## Cu₂HgGeS₂Se₂ in C2, point defect Bi_{Se}, 1 in 8
GGA-PBEsol results
substitution energy: 1.40 eV

## CaNiAl (010) surface in Pbcm, 15.0 Å film
GGA-PBEsol results
surface energy: 1.50 J/m2

## Ba3FeTa2O9 in P-3m1, neutral Ba vacancy (site 1 of 2), 30-atom cell, from the pure elements
BEEF-vdW results
remark: doubtful: it includes the strain energy of another functional's geometry
formation energy: 4.99 eV

## YScAl2N4 in R3m, (11-20) surface, 6.2 Å film
HISS results
computed smallest direct gap: 2.921 eV